First-principles data

amorphous SiO2 with 4.1 OH per nm², reaction [C4H12NSi]* + Ru(C6H6)(chd) → [C4H12NSi]Ru(C6H6)* + chd (Ru(C6H6)(chd) = (benzene)(1,3-cyclohexadiene)ruthenium) at a full inhibitor layer of bis(dimethylamino)dimethylsilane (bound by SiMe2(NMe2)2 + H* → SiC4H12N* + C2H7N; 2.1 per nm²), less one molecule per cell,, 1.45 nm² cell, gas at 10 Pa
functional: transition-state theory on HSE06-D3(BJ)//r²SCAN+rVV10
remark: not checked against measurements; a spectator ligand has slipped on or left its metal; an unconfirmed saddle; one patch of a glass that a learned potential made; the reference layer relaxed to a lower form; the slab has a lower form; with estimated vibrations
log10 of the rate constant of the reaction from the adsorbed state in s⁻¹ (250 °C): -14.9